Calculations on the neutral Hᵢ defect in MnFeNi₂ in P4/mmm (32-atom cell, from the pure elements) with r²SCAN-L (remark: doubtful: it includes the strain energy of another functional's geometry) yield a formation enthalpy of 0.1 eV.
With MACE-MPA-0 (machine-learned potential), we obtain for a neutral Hf vacancy in HfMnIr2Co2Al2 in P-4m2 (32-atom cell, from the pure elements) a formation enthalpy of 3.5 eV.
Calculations on the neutral V_{Sc} defect (site 1 of 3) in Sc₅S₇ in C2/m (36-atom cell, Sc-rich) with HSE06 (remark: doubtful: it includes the strain energy of another functional's geometry) yield a formation enthalpy of 3.6 eV.
With r2SCAN, we obtain for a neutral Sb vacancy (site 7 of 7) in InGa6Sb7 in Cm (42-atom cell, from the pure elements) (remark: doubtful) a formation enthalpy of 3.2 eV.